Simulation summary

RPBE//r2SCAN+rVV10 run on otherwise clean InAs(110), reaction SH* → S* + H* (decomposition of an adsorbed fragment; the group's H moves to a surface As atom that is three or more bonds from its site, and its S atom bonds to a surface In atom that is two bonds from its site) at two bonded surface atoms (In-SH and As-H), 1.57 nm² cell (remark: not checked against measurements) finished: reaction energy = 0.94 eV, E_rxn to the product, at the best site located = 0.81 eV
rev-vdW-DF2 run on reaction NH* + O* → OH* + N* on Al/Cu-terminated η2-CuAl(001) (axes b < c < a) (remark: not checked against measurements) finished: ΔE of reaction with adsorbates at infinite separation = 0.57 eV
optB88-vdW//rev-vdW-DF2 run on breakdown of CH₂C already adsorbed on Al/Ru-terminated RuAl(110) into CH₂* and adsorbed C (remark: not checked against measurements) finished: ΔE of reaction with adsorbates at infinite separation = 0.20 eV
RPBE//rev-vdW-DF2 run on conversion of adsorbed CH₃NC(CH₃)O and adsorbed oxygen into adsorbed CH₃C(O)NCH₂ and adsorbed OH on Co(0001) (remark: not checked against measurements) finished: ΔE of reaction with adsorbates at infinite separation = 0.46 eV
r2SCAN+rVV10 run on borophosphosilicate glass with three B and two P to 14 Si (modelled as Si28B6P4O75), reaction B-O + CH3OH → B-OCH3 + H-O of one molecule with one B-O bond, at one 1.37 Å bond picked for a low transition state, with the attacked B bonded to 3 O, and the leaving O to 1 B and 1 Si at an angle of 125° to the bond (remark: this method missed its lab check on reaction energies; the glass is a bond-switching model) finished: reaction energy ΔE referenced to the isolated molecule and the bare glass, negative if favorable = -0.25 eV
rev-vdW-DF2 run on surface reaction CH₃NH_ads → CH₂NH_ads + H_ads on single-crystal Pt(111) (remark: not checked against measurements) finished: ΔE of reaction with adsorbates at infinite separation = -0.23 eV
rev-vdW-DF2//r2SCAN+rVV10 run on Si0.5Ge0.5(100)-(2×1), with one Cl on each dimer atom, etch step (*Si)GeCl3 + Cl(g) → *Si• + GeCl4(g) (Cl• breaking the last Ge-Si back bond, from the Ge side; once the site has reacted with 2 Cl2), at a site where one Ge atom starts bonded to Cl at 2.17, Cl at 2.17, Cl at 2.17, Si at 2.52 Å, 1.22 nm² cell (remark: not checked against measurements; includes the strain of a crowded layer; its electronic state is in doubt; one random arrangement of the alloy; without the halogen atom's spin-orbit coupling) finished: E(adsorbed products) − E(separated reactants) = -3.50 eV
r2SCAN+rVV10//rev-vdW-DF2 run on CHCHCCHCCH(a) → CHCCHCCH(a) + CH(a) on the iridium (100) surface (remark: not checked against measurements) finished: ΔE of reaction with adsorbates at infinite separation = -0.26 eV
rev-vdW-DF2 run on surface reaction SiH₂CH₂CHCH₂_ads → SiHCH₂CHCH₂_ads + H_ads on NiSi(010) terminated by both Ni and Si atoms (axis convention b < a < c) (remark: not checked against measurements) finished: ΔE of reaction with adsorbates at infinite separation = -0.18 eV
rev-vdW-DF2 run on the reaction CH3N(CH3)CH2CHNCH3* → CH3N(CH3)CH2CHNCH2* + H* on Al-terminated NiAl(100) (remark: not checked against measurements) finished: ΔE of reaction with adsorbates at infinite separation = 0.00 eV
optB88-vdW//rev-vdW-DF2 run on reaction Ir(cyclo[CCHCHCHCH])* → Ir* + cyclo[CCHCHCHCH]* on Al/Ir-terminated IrAl(110) precovered with 4.9 AlCl per nm², supercell area of 1.02 nm² (remark: this method puts whole depositions too far uphill; the layer rearranges into a higher form than its reference, and a lower one may exist; an adsorbed state may be short-lived) finished: ΔE of reaction with adsorbates at infinite separation = 0.84 eV
rev-vdW-DF2 run on the reaction Cu(P(CH3)3)(acac)* → Cu(acac)* + P(CH3)3* on Al/Cu-terminated θ-CuAl2(101), acac: acetylacetonate (remark: this method puts whole depositions too far uphill) finished: ΔE of reaction with adsorbates at infinite separation = -0.62 eV
rev-vdW-DF2 run on reaction Zr(cyclo[C(CH2)CHCHCHCH])* → Zr* + cyclo[C(CH2)CHCHCHCH]* on Si-terminated ZrSi2(021) (axes c < a < b) (remark: this method puts whole depositions too far uphill) finished: ΔE of reaction with adsorbates at infinite separation = 1.51 eV
rev-vdW-DF2 run on the reaction Al(CH3)3* + NiCl2* → Al(CH3)3Cl* + NiCl* on Ni(111) (remark: this method puts whole depositions too far uphill; a bond is so stretched that an adsorbate may be little more than its pieces) finished: ΔE of reaction with adsorbates at infinite separation = 0.23 eV
r2SCAN+rVV10 run on otherwise clean Ge(001)-2×1, reaction Cl* + H* → HCl(g) (recombinative desorption) at facing atoms of two dimer rows (Ge-Cl and Ge-H), 2.56 nm² cell (remark: not checked against measurements) finished: ΔE_rxn (separated products) = 1.64 eV, ΔE(ads. products), pre-desorption reaction energy = 1.28 eV, desorption energy of the gaseous product = 0.36 eV
rev-vdW-DF2 run on Al(C₂H₅)I* → AlI* + C₂H₅* on D0₂₃ ZrAl₃(110) (Al-terminated) (remark: this method puts whole depositions too far uphill) finished: ΔE of reaction with adsorbates at infinite separation = 0.41 eV
rev-vdW-DF2 on r2SCAN+rVV10 geometries run on amorphous Y2Si2O7, reaction Si-O + NH3 → Si-NH2 + H-O of one molecule with one Si-O bond, at one 1.64 Å bond picked as typical, with the attacked Si bonded to 4 O, and the leaving O to 1 Si and 2 Y at angles of 121° and 128° to the bond (remark: the same calculation in r2SCAN+rVV10 missed its lab check on reaction energies; a learned potential made the glass; other bonds change too; the search is unsure in glasses with a metal) finished: reaction energy ΔE referenced to the isolated molecule and the bare glass, negative if favorable = 1.42 eV
RPBE//r2SCAN+rVV10 run on fluorinated (010) surface of β-Ga₂O₃, with terminal and bridging F at 2.9 and 8.7 nm⁻² respectively, etch step *GaF2 + *O + HF(g) + H2O(g) → *GaF2-F + *O-H + H2O(g) (HF splitting its H-F bond over GaF2 and O, with H2O as the proton's relay), at a site with one Ga that starts bonded to F at 1.75, F at 1.99, O at 1.87, O at 1.87 and O at 2.05 Å, 1.37 nm² cell (remark: not checked against measurements; the product is barely a minimum; the surface is metastable, as it has a lower form) finished: final-state energy relative to the separated reactants (products still adsorbed) = -0.18 eV, desorption energy of the gas-phase product = 0.26 eV
RPBE//rev-vdW-DF2 run on CH₃OH* dissociation to CH₃O* and H* on the Mo(110) surface with 2.3 preadsorbed EtCp ligands per nm², supercell area of 1.75 nm² (remark: not checked against measurements) finished: ΔE of reaction with adsorbates at infinite separation = -0.71 eV
RPBE//r2SCAN+rVV10 run on pristine Al(111) surface, reaction SiH3* → SiH2* + H* (further dissociation; following SiH4 → SiH3* + H*; the grafted Si is bonded to one Al of the surface), 1.10 nm² supercell (remark: not checked against measurements) finished: E_rxn to the product, at the best site located = 0.60 eV
RPBE//rev-vdW-DF2 run on the reaction Si3H8* → SiH3SiHSiH3* + H* on Si-terminated IrSi(011) (axes b < a < c) precovered with 4.4 PF3 per nm², 1.57 nm² cell (remark: not checked against measurements; an adsorbate has partly split) finished: ΔE of reaction with adsorbates at infinite separation = 0.77 eV
r2SCAN+rVV10 run on amorphous SiC:H dielectric whose H atomic fraction is 42% (represented by Si₄₀C₄₄H₆₀), reaction Si-Si + CH3OH → Si-OCH3 + H-Si of one molecule with one Si-Si bond, single Si–Si bond (2.39 Å) chosen for a low TS energy, attacked Si with 2 C and 2 Si neighbours, leaving Si with 1 H, 2 C and 1 Si neighbours at angles of 98°, 116° and 116° to the bond (remark: this method missed its lab check on reaction energies; the glass is a bond-switching model) finished: reaction energy ΔE referenced to the isolated molecule and the bare glass, negative if favorable = -0.38 eV
rev-vdW-DF2 run on the reaction Rh(cyclo[CH2CHCHCHCHCH])(EtCp)* → Rh(EtCp)* + cyclo[CH2CHCHCHCHCH]* on Rh(100) (remark: this method puts whole depositions too far uphill; an adsorbate's ring lies on the surface, and has nearly left its metal) finished: ΔE of reaction with adsorbates at infinite separation = 0.16 eV
r2SCAN+rVV10//rev-vdW-DF2 run on H₂O(ads) → OH(ads) + H(ads) on Ru(0001) with 1.3 nm⁻² of preadsorbed 1,5-cyclooctadiene, 1.59 nm² cell, cod: 1,5-cyclooctadiene (remark: not checked against measurements) finished: ΔE of reaction with adsorbates at infinite separation = -0.57 eV
r2SCAN+rVV10 run on a-La₂Si₂O₇, reaction La-O + HCl → La-Cl + H-O of one molecule with one La-O bond, one site picked for a low TS, d(La–O) = 2.41 Å, CN(attacked La) = 7 O, CN(leaving O) = 1 Si + 2 La, angles to the bond at O = 97°, 121° (remark: this method missed its lab check on reaction energies; a learned potential made the glass; other bonds change too; the search is unsure in glasses with a metal; the molecule falls apart with no barrier; the attacked bond doesn't fully break) finished: reaction energy ΔE referenced to the isolated molecule and the bare glass, negative if favorable = -1.45 eV
rev-vdW-DF2 run on CH₃C(O)CC(CH₃)O loss from surface-bound Co(CH₃C(O)CC(CH₃)O), with both fragments remaining adsorbed, on Co/Si-terminated CoSi₂(110) (remark: this method puts whole depositions too far uphill; the surface itself rearranges) finished: ΔE of reaction with adsorbates at infinite separation = -0.48 eV
RPBE//rev-vdW-DF2 run on decomposition of SiH₃CH₃* to SiH₂CH₃* + H* over silicon-terminated NbSi₂(101̄2) with preadsorbed iodine (5.2 atoms/nm²), supercell area of 1.53 nm² (remark: not checked against measurements; the surface itself rearranges; an adsorbed state may be short-lived; the layer rearranges into a higher form than its reference, and a lower one may exist) finished: ΔE of reaction with adsorbates at infinite separation = -0.27 eV
RPBE//r2SCAN+rVV10 run on fluorinated ZnO(101̄0) in the wurtzite structure, 11.9×10¹⁴ F/cm², ligand transfer F* + MoO2Cl2 → Cl* + MoO2FCl, which hands Cl to a top Zn atom (originally bonded to 4 F and 1 O), 1.34 nm² supercell (remark: not checked against measurements; other bonds change too; the surface is metastable, as it has a lower form) finished: reaction energy from the most stable bound state found to the separated products = -0.51 eV
RPBE//rev-vdW-DF2 run on reaction Hf(CH3O)(MeCp)2(CH3)(NH2)* → Hf(CH3O)(MeCp)2(NH2)* + CH3* on Hf/N-terminated HfN(100) (remark: this method puts whole depositions too far uphill) finished: ΔE of reaction with adsorbates at infinite separation = -0.93 eV
rev-vdW-DF2//r2SCAN+rVV10 run on hydroxylated α-Al₂O₃(0001) with 15.3 bridging OH per nm², reaction O-H* + WCl6 → O-WCl5* + HCl (first ligand exchange), cell area 1.37 nm² (remark: not checked against measurements; other bonds change too) finished: reaction energy from separated reactants to separated products = -0.74 eV, energy change on going from infinitely separated reactants to surface-bound products, before any desorb = -1.23 eV, desorption energy of the gas-phase product = 0.50 eV
r2SCAN+rVV10 run on amorphous In2O3, reaction In-O + HCl → In-Cl + H-O of one molecule with one In-O bond, at one 2.33 Å bond picked for a low transition state, with the attacked In bonded to 6 O, and the leaving O to 4 In at angles of 105°, 120° and 134° to the bond (remark: this method missed its lab check on reaction energies; a learned potential made the glass; other bonds change too; the search is unsure in glasses with a metal; the molecule falls apart with no barrier; includes a lasting rearrangement of the glass) finished: reaction energy ΔE referenced to the isolated molecule and the bare glass, negative if favorable = -0.13 eV
PBE0-D3(BJ) on r2SCAN+rVV10 geometries run on amorphous As2Se3, reaction Se-Se + H2O → Se-OH + H-Se of one molecule with one Se-Se bond, at one 2.37 Å bond picked as typical, with the attacked Se bonded to 1 Se and 1 As, and the leaving Se to 1 Se and 1 As at an angle of 101° to the bond (remark: the same calculation in r2SCAN+rVV10 missed its lab check on reaction energies; a learned potential made the glass) finished: reaction energy ΔE referenced to the isolated molecule and the bare glass, negative if favorable = 1.14 eV